{"formula": "Ni2B", "sg": "I4/mcm", "case": "(101) surface, 8.0 Å film", "xc": "PBEsol", "work function [eV]": 4.96}
{"formula": "Ag2GeS3", "sg": "Cmc21", "case": "(010) surface, 10.4 Å film", "xc": "PBE", "electron affinity [eV]": 4.65}
{"formula": "As3 Nb8 P5", "sg": "Cm", "case": "neutral native arsenic interstitial (Asᵢ), 32-atom host supercell, chemical potentials taken from the elemental phases", "xc": "r2SCAN", "formation energy [eV]": 4.41}
{"formula": "NbWS3Se", "sg": "P3m1", "xc": "optB88-vdW", "remark": "doubtful", "density of states within about 0.4 eV of the Fermi level [states/eV per atom]": 0.395}
{"formula": "(110)-oriented zincblende CdTe surface", "case": "20.6 Å thick layer", "xc": "PBE0@PBE", "theoretical smallest direct gap [eV]": 2.460, "measured": "CdTe (F-43m): band gap = 1.4 eV (p-type electrode)"}
{"formula": "AlGa2Nb3N8", "sg": "Pm", "xc": "PBE", "electron effective mass [m_e]": 1.00}
{"formula": "(0001)-oriented α-quartz GeO₂ surface", "sg": "P3₂21", "case": "7.7 Å thick layer", "xc": "LDA", "electron affinity [eV]": 5.89}
{"formula": "ilmenite-type ZnSnO3", "sg": "R-3", "case": "(0001) surface, 19.1 Å film", "xc": "PBE", "ionization potential [eV]": 6.86}